## SiO2(101) (α-cristobalite, 4.9 single silanols/nm²), reaction O-AlEt2* + H → O-AlEt* + C2H6 (ligand's removal by a hydrogen atom; following O-H* + AlEt3 → O-AlEt2* + C2H6; the grafted Al is bonded to one O and one OH of the surface), 1.63 nm² cell
transition-state theory on RPBE//r²SCAN+rVV10 results
remark: not checked against measurements
lg(r/s⁻¹) per vacant site for reaction from the gas phase at 100 °C and 1 Torr: -5.1
lg(r/s⁻¹) per vacant site for reaction from the gas phase at 200 °C and 1 Torr: -2.8
lg(r/s⁻¹) per vacant site for reaction from the gas phase at 300 °C and 1 Torr: -1.3
lg(r/s⁻¹) per vacant site for reaction from the gas phase at 400 °C and 1 Torr: -0.2